Relaxed structures from a DFT study of an As vacancy near the interface of Al2O3 on In0.5Ga0.5As(110)

They can include metastable forms and reference structures, such as a clean host or a free molecule. Learned potentials proposed many of the starting structures, and made any amorphous part.

A periodic cell (Al60As53Ga30H4In24O90, charge -4, net moment 1 μB), relaxed in r2SCAN:
261
Lattice="11.849 0 0 0 12.4576 0 0.4713 -0.3127 30.4117" pbc="T T T"
As 7.314 8.431 0.141
As 1.602 4.193 0.169
As 1.569 8.339 0.195
As 1.604 0.085 0.313
As 7.589 4.421 0.469
Ga 3.015 6.283 0.516
Ga 8.801 6.596 0.64
As 7.786 0.059 0.711
Ga 9.078 2.362 0.651
Ga 8.872 10.216 0.668
Ga 2.733 2.18 0.907
Ga 2.679 10.397 0.862
H 8.666 0.175 1.938
In 0.156 4.228 2.382
In 0.182 8.331 2.439
In 5.998 8.318 2.435
In 0.058 0.048 2.464
As 10.348 6.304 2.534
In 5.907 0.005 2.582
As 4.435 2.162 2.631
In 5.971 4.297 2.552
As 4.323 6.306 2.618
As 4.358 10.374 2.631
As 10.367 10.363 2.61
As 10.392 2.18 2.732
As 1.627 0.025 4.603
As 1.638 4.202 4.567
As 7.576 4.185 4.63
Ga 8.948 6.267 4.628
As 1.63 8.322 4.633
As 7.551 8.326 4.574
As 7.538 0.016 4.663
Ga 2.999 2.115 4.682
Ga 8.936 2.096 4.73
Ga 3.023 6.263 4.696
Ga 2.985 10.4 4.712
Ga 8.928 10.4 4.65
In 11.902 0.004 6.719
As 4.354 2.073 6.734
In 5.971 4.142 6.732
In 11.877 4.147 6.652
As 4.363 6.219 6.748
As 10.275 6.223 6.705
In 5.961 8.296 6.693
In 11.855 8.315 6.705
As 10.265 10.406 6.721
In 5.951 -0.007 6.768
As 10.277 2.062 6.787
As 4.351 10.369 6.756
As 1.586 4.114 8.728
As 1.614 -0.012 8.809
Ga 8.882 2.001 8.85
As 7.549 4.099 8.822
Ga 2.957 6.189 8.804
Ga 8.907 6.18 8.805
As 1.592 8.277 8.786
As 7.574 8.287 8.761
Ga 2.964 10.363 8.838
Ga 8.884 10.387 8.799
As 7.457 -0.026 8.899
Ga 3.028 2.08 8.855
As 4.441 6.206 10.769
In 5.975 8.293 10.844
As 10.224 1.932 10.897
In 5.861 3.989 10.857
In 11.889 3.964 10.886
As 10.256 6.078 10.87
In 11.825 8.201 10.879
As 4.354 10.347 10.88
As 10.23 10.307 10.857
In 5.751 0.126 10.974
In 11.923 12.343 10.976
As 4.06 2.128 11.063
Ga 3.093 6.12 12.816
As 1.835 0.07 12.908
Ga 1.642 4.22 12.866
Ga 8.83 6.03 12.931
As 1.675 8.185 12.88
Ga 2.928 10.339 12.935
Ga 8.752 10.32 12.867
Ga 8.831 1.941 12.975
As 7.4 3.993 13.027
As 7.5 8.157 12.98
As 7.364 -0.073 13.066
In 11.846 12.218 14.667
In 11.734 8.115 14.789
As 10.187 10.204 14.829
As 10.386 1.898 14.934
As 10.346 5.907 14.894
In 0.268 3.846 14.994
As 4.291 6.09 14.995
As 4.385 10.264 15.039
As 4.144 1.855 15.095
In 5.916 8.137 15.109
In 5.754 3.894 15.168
In 6.014 -0.011 15.431
Ga 2.482 6.266 16.68
Ga 2.684 9.838 16.763
As 7.806 3.812 16.944
Ga 8.986 5.968 16.942
Ga 8.93 10.226 16.951
As 1.503 12.108 16.983
Ga 9.353 1.772 17.13
Ga 2.792 1.958 17.094
As 0.991 8.11 17.091
As 7.596 8.02 17.179
As 1.367 4.074 17.418
As 7.755 -0.086 17.456
H 3.466 9.403 18.205
O 10.452 9.965 18.231
O 3.521 6.616 18.263
H 7.263 3.818 18.369
O 10.544 2.595 18.466
Al 11.49 11.365 18.533
O 9.923 5.457 18.812
O 3.456 1.403 18.941
Al 11.149 4.194 18.953
O 10.569 0.202 19.114
O 5.015 4.083 19.106
Al 2.213 0.078 19.331
Al 3.832 5.329 19.394
Al 3.912 7.968 19.359
Al 7.168 8.491 19.611
O 5.318 9.066 19.582
O 8.134 9.944 19.602
O 0.913 11.101 19.745
Al 9.881 9.235 19.763
Al 11.153 1.612 19.923
O 8.918 7.742 19.893
Al 4.085 2.693 19.984
O 6.336 11.577 20.089
O 2.867 4.088 20.25
Al 9.068 6.085 20.227
O 1.149 1.301 20.252
Al 6.308 4.05 20.33
O 3.324 11.256 20.253
O 5.993 2.32 20.424
O 4.614 6.597 20.39
O 2.405 8.37 20.368
Al 4.975 10.598 20.395
O 7.404 5.438 20.5
O 0.86 5.77 20.512
Al 2.001 10.082 20.583
O 10.982 3.562 20.674
O 11.415 8.565 20.717
Al 6.403 0.684 20.753
Al 8.276 11.194 20.783
Al 0.915 7.431 20.94
O 10.019 10.631 20.966
O 8.128 0.541 21.114
O 6.808 7.969 21.392
Al 1.74 4.629 21.492
Al 5.97 6.374 21.526
O 10.727 1.18 21.707
O 3.603 2.119 21.665
Al 1.901 1.779 21.763
O 9.913 5.941 21.847
O 5.489 4.546 21.855
Al 11.253 9.954 22.006
O 5.346 0.417 22.098
Al 9.077 1.419 22.246
Al 10.309 4.203 22.182
O 1.288 9.983 22.198
O 5.039 10.18 22.163
O 7.777 10.501 22.414
O 1.197 3.196 22.499
O 8.824 3.16 22.601
Al 6.527 9.245 22.561
O 2.7 5.421 22.752
O 0.664 7.125 22.774
O 1.48 0.504 22.952
Al 4.886 1.971 22.975
Al 10.717 7.162 22.99
Al 11.537 0.414 23.068
O 5.239 6.627 23.115
O 10.512 8.878 23.246
Al 4.412 5.035 23.314
Al 4.843 11.622 23.273
O 11.143 11.245 23.372
O 8.996 0.446 23.729
O 11.206 4.378 23.692
Al 2.041 9.656 23.749
O 6.534 1.996 23.88
Al 2.04 6.617 23.924
O 2.975 8.18 23.872
Al 8.028 11.382 23.945
O 4.355 3.417 24.025
Al 7.687 3.331 24.093
O 4.157 0.75 24.151
O 6.216 8.724 24.199
O 3.262 10.917 24.153
O 6.339 11.72 24.238
Al 0.537 2.988 24.277
O 11.243 1.56 24.373
Al 4.611 7.634 24.407
Al 2.416 0.545 24.479
O 6.962 4.763 24.635
O 10.188 6.676 24.603
Al 10.799 10.037 24.64
O 2.128 2.231 24.934
O 3.714 6.012 24.918
O 0.767 9.646 24.944
O 8.944 10.295 24.976
Al 9.569 1.297 25.245
Al 11.304 5.317 25.244
Al 6.135 0.74 25.26
O 8.898 2.951 25.343
O 0.992 6.367 25.399
Al 3.753 2.776 25.551
O 12.156 3.827 25.84
Al 6.628 8.486 25.911
O 2.126 -0.186 26.048
O 7.802 0.535 25.992
Al 3.377 11.027 26
O 7.594 6.988 26.064
Al 9.347 7.001 26.138
O 4.916 8.111 26.143
O 5.084 1.8 26.325
Al 6.912 5.3 26.278
O 4.989 11.404 26.327
O 10.852 10.305 26.435
Al 3.86 5.582 26.648
O 3.048 3.969 26.724
O 10.283 5.635 26.755
O 2.624 9.642 26.785
Al 0.763 9.866 26.776
Al 9.029 10.079 26.789
O 10.139 1.45 26.898
O 7.199 9.792 26.931
O 5.446 5.379 27.105
Al 1.259 6.774 27.144
Al 9.062 3.049 27.168
Al 1.371 3.635 27.246
O 9.512 8.344 27.254
O 2.976 6.929 27.444
O 7.817 4.324 27.462
Al 3.831 8.53 27.518
O 12.209 8.218 27.576
Al 5.825 10.716 27.706
Al 8.005 0.362 27.767
O 1.005 1.956 27.812
Al 1.814 0.284 27.872
O 0.707 11.29 27.939
O 9.121 11.45 27.938
O 0.803 5.245 27.952
Al 5.024 1.198 28.076
O 3.471 0.51 28.237
O 6.35 -0.126 28.29
Al 11.141 1.815 28.318
O 8.082 2.028 28.296
O 10.471 3.501 28.322
Al 10.916 5.195 28.362
O 4.821 9.544 28.493
Al 10.713 8.223 28.612
Al 10.856 11.367 28.617
Al 6.973 3.369 28.832
O 5.463 2.587 28.985
O 10.976 0.471 29.347
O 10.519 6.591 29.344
O 10.604 9.778 29.447
H 4.562 5.982 29.781

A periodic cell (Al60As53Ga30H4In24O90, charge -2, net moment 1 μB), relaxed in r2SCAN:
261
Lattice="11.849 0 0 0 12.4576 0 0.4713 -0.3127 30.4117" pbc="T T T"
As 1.653 4.174 0.149
As 1.628 8.301 0.183
As 7.37 8.3 0.184
As 1.643 0.043 0.312
As 7.804 4.18 0.436
Ga 3.092 6.252 0.479
Ga 9.065 1.942 0.681
Ga 8.898 6.482 0.67
Ga 8.95 10.056 0.739
Ga 2.736 10.36 0.839
As 7.726 12.316 0.81
Ga 2.777 2.157 0.88
H 8.541 12.329 2.087
In 0.24 4.188 2.386
In 6.113 4.234 2.527
In 0.282 8.281 2.453
In 6.064 8.278 2.484
In 0.184 12.426 2.517
As 10.492 2.092 2.648
As 4.456 2.183 2.644
As 4.428 6.236 2.57
As 10.441 6.256 2.564
As 4.406 10.326 2.626
As 10.456 10.307 2.648
In 5.853 0.008 2.735
As 1.685 4.196 4.616
As 7.67 4.184 4.637
As 1.731 8.3 4.642
As 7.641 8.326 4.596
As 1.731 0.015 4.652
As 7.61 0.024 4.702
Ga 3.064 2.136 4.733
Ga 9.016 2.098 4.693
Ga 3.122 6.233 4.661
Ga 9.043 6.266 4.661
Ga 3.08 10.382 4.732
Ga 9.007 10.397 4.682
As 4.477 6.256 6.698
As 10.366 6.266 6.741
In 6.072 8.327 6.724
In 0.104 8.351 6.722
As 10.351 10.44 6.741
In 0.132 0.047 6.751
In 6.057 0.062 6.838
As 4.439 2.122 6.784
As 10.363 2.11 6.764
In 0.114 4.191 6.751
In 6.074 4.18 6.753
As 4.473 10.416 6.761
Ga 3.088 6.254 8.74
As 1.704 0.062 8.838
As 1.688 4.218 8.838
As 1.698 8.344 8.791
As 7.67 8.326 8.804
Ga 3.053 10.429 8.81
Ga 8.942 10.454 8.81
As 7.615 0.111 8.933
Ga 3.073 2.172 8.884
Ga 9.073 2.155 8.923
As 7.643 4.188 8.85
Ga 9.047 6.235 8.87
As 4.418 6.279 10.794
As 4.479 10.443 10.825
As 10.294 10.458 10.841
In 11.888 0.1 10.91
As 10.53 2.347 10.948
In 5.976 4.172 10.909
As 10.476 6.17 10.914
In 6.034 8.317 10.87
In 11.892 8.383 10.872
In 5.921 0.175 11.002
As 4.241 2.209 11.058
In 0.68 4.401 11.349
Ga 2.689 6.125 12.606
Ga 9.031 2.122 12.927
As 1.716 8.4 12.876
Ga 3.124 10.423 12.878
Ga 8.842 10.395 12.857
As 1.653 -0.059 12.959
As 7.585 0.084 13.035
As 7.573 4.16 13.023
Ga 9.062 6.165 12.954
As 7.613 8.221 12.968
In 2.385 2.511 13.305
As 4.148 6.122 14.771
As 10.659 5.943 14.911
In 11.931 8.271 14.916
As 10.202 10.225 14.863
As 4.568 10.405 14.882
In 11.75 12.301 14.877
As 10.501 2.123 14.95
Ga 0.423 3.858 14.97
In 5.884 8.133 14.978
In 5.878 4.136 15.094
As 4.383 2.022 15.204
In 6.203 0.037 15.321
Ga 2.555 6.423 16.637
Ga 2.999 10.324 16.736
As 1.556 -0.098 16.933
As 7.856 3.877 16.92
Ga 9.114 5.976 16.886
Ga 8.875 10.234 16.914
Ga 2.798 2.01 17.058
As 7.566 7.987 17.095
As 1.37 8.48 17.144
Ga 9.474 1.86 17.16
As 1.414 4.212 17.274
As 7.815 -0.002 17.444
H 3.963 10.46 18
H 7.234 4.043 18.296
O 3.574 6.565 18.273
O 10.318 9.913 18.265
O 10.713 2.701 18.429
O 9.972 5.468 18.821
O 3.403 1.374 18.935
Al 11.287 4.306 18.988
O 10.428 0.365 19.133
O 4.975 3.993 19.119
Al 10.997 11.256 19.174
Al 2.095 0.08 19.282
Al 3.767 5.207 19.349
Al 3.857 7.776 19.521
O 5.16 8.955 19.533
Al 7.047 8.361 19.557
O 8.038 9.801 19.649
Al 9.74 9.032 19.705
O 0.793 11.098 19.739
Al 11.135 1.73 19.943
O 8.77 7.592 19.858
Al 4.029 2.619 19.998
O 6.268 11.5 20.049
O 2.782 4.008 20.228
Al 9.012 5.955 20.217
O 1.089 1.296 20.27
O 2.323 8.312 20.348
Al 4.854 10.543 20.283
O 3.203 11.229 20.267
O 5.943 2.242 20.42
Al 6.245 3.959 20.362
O 0.768 5.678 20.443
O 7.352 5.327 20.521
O 4.513 6.425 20.476
Al 1.903 10.046 20.535
Al 6.321 0.61 20.734
O 10.953 3.548 20.694
O 11.292 8.469 20.669
Al 8.117 11.133 20.724
O 10.057 10.645 20.755
Al 0.816 7.351 20.904
O 8.044 0.455 21.116
O 6.689 7.883 21.348
Al 1.672 4.562 21.483
Al 5.927 6.263 21.565
O 10.669 1.167 21.715
O 3.548 2.089 21.69
Al 1.853 1.733 21.783
O 5.447 4.442 21.898
O 9.839 5.871 21.85
Al 11.183 9.888 21.954
O 5.257 0.359 22.07
O 4.983 10.124 22.075
Al 9.005 1.352 22.229
Al 10.234 4.137 22.21
O 1.195 9.901 22.151
O 7.763 10.415 22.364
O 1.138 3.147 22.521
Al 6.458 9.188 22.504
O 8.751 3.092 22.598
O 2.629 5.374 22.729
O 0.581 7.045 22.727
O 1.421 0.452 22.965
Al 4.836 1.917 22.988
Al 10.635 7.099 22.978
Al 11.472 0.373 23.062
O 5.194 6.545 23.142
O 10.424 8.828 23.174
Al 4.772 11.544 23.213
Al 4.333 4.973 23.32
O 11.04 11.189 23.279
O 8.939 0.381 23.716
O 11.13 4.33 23.715
Al 1.976 9.612 23.708
O 2.902 8.13 23.821
O 6.464 1.915 23.886
Al 1.97 6.57 23.908
Al 7.964 11.316 23.908
O 4.294 3.368 24.046
Al 7.606 3.256 24.098
O 3.227 10.836 24.127
O 4.106 0.68 24.158
O 6.15 8.682 24.151
O 6.271 11.63 24.178
Al 0.472 2.945 24.298
O 11.192 1.499 24.388
Al 4.54 7.6 24.385
Al 2.359 0.529 24.483
O 6.938 4.713 24.644
O 10.131 6.664 24.608
Al 10.725 9.989 24.58
O 3.617 5.984 24.908
O 0.706 9.635 24.904
O 8.867 10.22 24.939
O 2.076 2.2 24.961
Al 9.503 1.227 25.233
Al 6.008 0.609 25.27
O 8.83 2.875 25.343
Al 11.238 5.292 25.252
O 0.915 6.354 25.387
Al 3.707 2.754 25.58
O 12.099 3.801 25.857
Al 6.566 8.482 25.873
O 2.065 -0.24 26.035
O 7.725 0.437 25.972
Al 3.344 10.994 25.962
O 7.536 6.983 26.058
Al 9.288 7.002 26.144
O 4.833 8.146 26.106
O 5.034 1.771 26.334
Al 6.864 5.28 26.273
O 4.952 11.445 26.297
O 10.783 10.301 26.351
Al 3.793 5.577 26.639
O 3.002 3.955 26.74
O 10.206 5.616 26.756
O 2.537 9.678 26.812
Al 0.666 9.921 26.756
Al 8.995 10.075 26.769
O 10.091 1.382 26.884
O 7.148 9.791 26.904
Al 8.996 3.017 27.148
O 5.388 5.407 27.07
Al 1.189 6.791 27.129
Al 1.329 3.64 27.259
O 9.466 8.346 27.269
O 2.908 6.933 27.422
O 7.748 4.283 27.47
Al 3.752 8.533 27.505
O 12.158 8.251 27.568
Al 7.937 0.317 27.735
Al 5.776 10.708 27.682
Al 1.773 0.284 27.829
O 0.957 1.942 27.816
O 0.747 5.248 27.942
O 0.516 11.418 27.954
O 9.088 11.435 27.971
Al 4.98 1.189 28.083
O 3.416 0.519 28.222
Al 11.097 1.822 28.246
O 6.297 -0.15 28.3
O 8.05 1.97 28.279
O 10.417 3.476 28.308
Al 10.861 5.183 28.352
O 4.759 9.552 28.461
Al 10.675 8.234 28.617
Al 10.74 11.455 28.785
Al 6.965 3.309 28.856
O 5.441 2.557 29.018
O 10.519 6.588 29.341
O 10.72 0.67 29.497
O 10.597 9.791 29.484
H 4.619 5.947 29.726

A periodic cell (Al60As53Ga30H4In24O90, charge +1), relaxed in r2SCAN:
261
Lattice="11.849 0 0 0 12.4576 0 0.4713 -0.3127 30.4117" pbc="T T T"
As 1.664 4.139 0.158
As 1.656 8.236 0.177
As 7.371 8.262 0.197
As 1.657 12.443 0.299
As 7.829 4.144 0.431
Ga 3.118 6.194 0.488
Ga 9.084 1.905 0.659
Ga 8.908 6.456 0.677
Ga 8.948 10.029 0.741
Ga 2.787 2.107 0.845
Ga 2.76 10.304 0.804
As 7.744 12.282 0.809
H 8.558 12.296 2.087
In 0.254 4.131 2.384
In 0.306 8.221 2.43
In 6.143 4.17 2.504
In 6.079 8.211 2.484
In 0.202 12.356 2.491
As 10.518 2.03 2.633
As 4.484 2.122 2.604
As 4.457 6.164 2.588
As 10.467 6.202 2.567
As 10.477 10.241 2.641
As 4.433 10.262 2.602
In 5.869 12.403 2.704
As 1.722 4.114 4.619
As 7.706 4.106 4.62
Ga 9.075 6.184 4.645
As 1.778 8.22 4.616
As 7.672 8.236 4.596
As 1.77 12.393 4.62
Ga 9.043 2.018 4.654
Ga 3.099 2.055 4.67
Ga 3.154 6.149 4.666
Ga 3.116 10.304 4.691
Ga 9.03 10.313 4.656
As 7.644 12.401 4.671
In 0.172 -0.054 6.694
As 4.496 2.026 6.712
As 10.412 2.011 6.729
In 0.158 4.09 6.739
In 6.113 4.092 6.71
As 4.493 6.149 6.741
As 10.424 6.167 6.735
In 6.111 8.208 6.706
In 0.149 8.253 6.663
As 4.525 10.308 6.726
As 10.402 10.335 6.708
In 6.098 -0.046 6.781
Ga 3.063 6.17 8.75
Ga 3.115 10.346 8.746
As 1.76 -0.034 8.782
Ga 9.087 2.03 8.822
Ga 3.133 2.065 8.762
As 7.713 4.09 8.808
As 7.748 8.189 8.783
As 1.743 8.268 8.752
Ga 9.027 10.317 8.762
As 7.694 -0.036 8.859
As 1.718 4.094 8.882
Ga 9.152 6.103 8.86
In 11.959 -0.105 10.831
As 4.453 2.072 10.842
As 4.512 6.17 10.774
In 11.978 8.215 10.811
In 6.125 8.266 10.827
As 4.526 10.346 10.777
As 10.362 10.284 10.822
In 6.059 0.009 10.918
As 10.468 2.056 10.908
In 6.115 4.077 10.88
As 10.577 6.007 10.973
In 0.496 3.93 11.275
Ga 3.4 6.628 12.846
Ga 8.933 10.348 12.833
Ga 3.209 10.405 12.832
As 1.717 -0.102 12.894
Ga 9.037 2.05 12.928
In 2.71 2.388 12.867
Ga 9.074 6.141 12.936
As 7.671 8.201 12.947
As 1.739 8.371 12.889
As 7.634 0.012 13.009
As 7.647 4.113 13.016
As 4.613 10.428 14.841
In 11.878 -0.142 14.862
As 10.257 10.282 14.861
As 10.494 2.065 14.989
As 10.501 6.133 15.014
As 4.383 6.169 14.995
In 6.042 8.243 15.017
In 11.984 8.347 14.98
As 4.373 2.088 15.098
In 6.041 4.072 15.122
In 6.207 0.075 15.249
Ga 11.726 4.072 15.382
Ga 2.574 6.496 16.672
Ga 3.092 10.393 16.726
As 1.62 -0.066 16.915
Ga 8.89 10.277 16.911
Ga 2.813 2.045 17.003
As 7.935 3.823 17.001
Ga 9.029 6.011 17.035
As 1.44 4.288 17.204
As 7.575 8.057 17.159
As 1.444 8.574 17.163
As 7.785 0.011 17.402
Ga 9.644 1.739 17.37
H 4.079 10.556 17.951
H 7.159 4.014 18.288
O 3.527 6.593 18.33
O 10.299 10.007 18.269
O 10.854 2.851 18.48
O 3.377 1.461 18.887
O 9.954 5.555 18.874
O 10.463 0.517 18.997
O 4.968 4.058 19.142
Al 11.332 4.475 19.15
Al 10.948 11.357 19.197
Al 2.084 0.141 19.285
Al 3.79 5.276 19.435
O 5.126 9.013 19.544
Al 3.821 7.835 19.558
Al 7.01 8.439 19.608
Al 9.712 9.106 19.705
O 8.018 9.873 19.66
O 0.757 11.189 19.721
O 8.734 7.663 19.868
Al 11.166 1.837 19.985
Al 4.007 2.675 19.993
O 6.239 11.559 20.053
O 2.735 4.077 20.205
O 3.165 11.264 20.224
O 1.094 1.36 20.279
Al 8.968 6.033 20.268
O 2.259 8.349 20.337
Al 4.826 10.602 20.304
O 5.917 2.286 20.411
Al 6.229 4.001 20.404
O 0.664 5.676 20.381
O 7.322 5.382 20.539
O 4.501 6.509 20.521
Al 1.845 10.098 20.521
O 11.261 8.542 20.637
O 10.041 10.749 20.745
Al 6.286 0.661 20.764
O 10.913 3.606 20.768
Al 8.064 11.185 20.762
Al 0.748 7.38 20.884
O 8.02 0.512 21.101
O 6.665 7.945 21.377
Al 1.631 4.597 21.494
Al 5.913 6.317 21.609
O 10.643 1.171 21.678
O 3.529 2.151 21.677
Al 1.843 1.774 21.813
O 5.411 4.495 21.909
O 9.792 5.928 21.883
Al 11.149 9.947 21.963
O 5.202 0.397 22.071
O 1.158 9.955 22.142
O 4.946 10.172 22.08
Al 8.983 1.391 22.232
Al 10.168 4.194 22.268
O 7.733 10.469 22.387
O 1.115 3.191 22.528
Al 6.422 9.247 22.542
O 8.71 3.125 22.609
O 2.6 5.434 22.701
O 0.537 7.054 22.689
O 1.394 0.484 22.966
Al 4.797 1.956 23.008
Al 10.6 7.14 23.014
Al 11.444 0.409 23.06
O 5.174 6.584 23.177
O 10.394 8.869 23.161
Al 4.724 11.586 23.23
Al 4.299 5.018 23.345
O 11.006 11.229 23.288
O 8.914 0.419 23.71
O 11.103 4.38 23.735
Al 1.938 9.653 23.708
O 2.862 8.168 23.812
O 6.423 1.941 23.89
Al 1.937 6.607 23.911
Al 7.929 11.367 23.951
Al 7.561 3.277 24.12
O 4.25 3.405 24.05
O 3.188 10.873 24.132
O 4.06 0.718 24.163
O 6.105 8.731 24.174
O 6.227 11.664 24.177
Al 0.44 2.985 24.315
O 11.154 1.549 24.366
Al 4.498 7.646 24.402
Al 2.318 0.558 24.498
O 6.902 4.742 24.648
O 10.103 6.712 24.636
Al 10.689 10.022 24.591
O 3.565 6.015 24.904
O 0.668 9.664 24.901
O 2.038 2.232 24.965
O 8.836 10.247 24.951
Al 9.476 1.257 25.235
Al 5.965 0.625 25.29
Al 11.208 5.33 25.279
O 8.794 2.9 25.351
O 0.881 6.392 25.387
Al 3.674 2.783 25.591
O 12.065 3.832 25.872
Al 6.528 8.508 25.895
O 2.032 -0.214 26.045
O 7.698 0.438 25.96
Al 3.31 11.019 25.972
O 7.501 7.011 26.068
O 4.793 8.175 26.122
Al 9.25 7.032 26.171
O 5.002 1.801 26.343
Al 6.831 5.307 26.281
O 4.919 11.478 26.301
O 10.75 10.318 26.362
Al 3.755 5.605 26.641
O 2.97 3.982 26.745
O 10.174 5.645 26.774
O 2.5 9.704 26.818
Al 0.631 9.944 26.764
Al 8.962 10.095 26.786
O 10.067 1.4 26.881
O 7.112 9.819 26.919
O 5.349 5.433 27.065
Al 1.159 6.816 27.141
Al 8.965 3.047 27.154
Al 1.301 3.664 27.268
O 9.429 8.371 27.297
O 2.877 6.957 27.43
O 7.714 4.309 27.481
Al 3.713 8.561 27.521
O 12.128 8.275 27.58
Al 7.907 0.334 27.731
Al 5.739 10.737 27.693
Al 1.743 0.31 27.833
O 0.929 1.967 27.824
O 0.723 5.269 27.953
O 0.479 11.45 27.961
O 9.061 11.458 27.985
Al 4.95 1.219 28.094
O 3.383 0.556 28.235
Al 11.069 1.845 28.241
O 6.266 -0.122 28.302
O 8.018 1.987 28.268
O 10.388 3.496 28.311
Al 10.838 5.201 28.362
O 4.713 9.588 28.477
Al 10.65 8.249 28.63
Al 10.709 11.474 28.796
Al 6.94 3.323 28.862
O 5.414 2.578 29.041
O 10.507 6.602 29.362
O 10.692 0.703 29.509
O 10.58 9.807 29.499
H 4.67 5.882 29.761
